DFT results

initially bare monoclinic HfO2(-111), then modified (O replaced by 2 Cl: 0.8 per nm²), recoil ejection of Cl from the surface, momentum imparted along the outward normal to Cl lying 0.20 Å below the uppermost atom and held to the surface by 2 Cl-Hf bonds, 1.31 nm² surface cell at 0 K / RPBE on r2SCAN geometries (remark: not checked against measurements) / neutral Cl removal energy at frozen geometry 5.15 eV
gas-phase reaction ZnF(OH) → ZnF + OH / CCSD(T)//PBE0-D3(BJ) (remark: not checked against measurements) / bond dissociation enthalpy (BDE) at 298 K 414.2 kJ/mol